Calculated properties

B3LYP run on monoclinic Cs4Li3AgTi2Te8 in No. 5, +2% biaxial strain in the (001) plane finished: calculated band-gap energy = 2.51 eV
HSE06 run on cubic LiLuNiPb in No. 216, +1.5% biaxial strain in the (001) plane finished: calculated band-gap energy = 0.32 eV
sX-LDA run on CuAg3Si2Se6 in P1, at 6 GPa finished: calculated band-gap energy = 1.29 eV
DSH run on cinnabar-type HgO, +1.5% biaxial strain in the (10-10) plane finished: calculated band-gap energy = 3.33 eV; vs experiment: unstrained HgO (Pnma): band gap = 2.2 eV
B1WC run on wolframite NiWO4 finished: calculated band-gap energy = 2.93 eV; vs experiment: band gap = 2.97 eV (wolframite)
r2SCAN run on monoclinic K2FeO2F4 in No. 12 finished: calculated band-gap energy = 0.98 eV
r2SCAN run on rhombohedral S in No. 148, +2.25% biaxial strain in the (0001) plane, other dimensions held finished: calculated band-gap energy = 2.47 eV; vs experiment: unstrained S (Fddd): band gap = 2.5 eV
CAM-B3LYP+SOC run on triclinic C6H6In2I2Se4 in No. 2, at 1 GPa finished: calculated band-gap energy = 6.07 eV
r2SCAN run on Au2Ag2Ga in P4/mbm, -1% uniaxial strain along [110] finished: calculated band-gap energy = 0.00 eV
r2SCAN run on tetragonal TaNbPd in No. 129, -3% biaxial strain in the (001) plane finished: calculated band-gap energy = 0.00 eV
GW (G₀W₀@r2SCAN) run on orthorhombic Li2HgSnS2Se2 in No. 42 finished: calculated band-gap energy = 2.31 eV
AM05 run on rhombohedral Zn3Al2S5Se in No. 146 finished: calculated band-gap energy = 2.43 eV